Computed values

When S_i migration in NTi2 (space group P42/mnm, no. 136) (resting state: S_N + kicked-out N) is calculated with PBEsol on rescaled r2SCAN geometries (remark: not checked against measurements; the lowest interstitial has a host atom off its site, which may take a high barrier to reach; in the undisturbed crystal it would dissolve less, bind to vacancies more strongly and perhaps move faster; reaching this path from the most stable site may cost more), the classical migration barrier in the [001] direction (no zero-point correction) is 0.62 eV and the migration energy Em along [001] including r2SCAN ZPE is 0.60 eV.